First-principles data

Task: estimate the rev-vdW-DF2//r²SCAN+rVV10 result for the etch step (*Si)3SiF + ClF(g) → (*Si)2SiF2 + *SiCl (ClF breaking the Si-Si back bond) on Si(111), with one F on each top Si atom (1.15 nm² cell) (remark: not checked against measurements).
Answer: adsorption energy of the unreacted molecule (negative = exothermic) -0.12 eV